DFT results

HSE06 on r2SCAN geometries predicts that a Zn atom (bonded to 4 O; 3.55 Å from the defect) at interstitial H (charge -1; as H on metal; nearest metals Ga at 1.6 Å, Zn at 1.8 Å, Ga at 3.0 Å, Zn at 3.2 Å and Ga at 3.3 Å) in amorphous InGaZnO4 of low density (5.24 g/cm³) (remark: such values missed their lab check; a learned potential made the glass; usually not the lowest form at this charge) has a quadrupole coupling C_Q of ⁶⁷Zn of -27.1 MHz.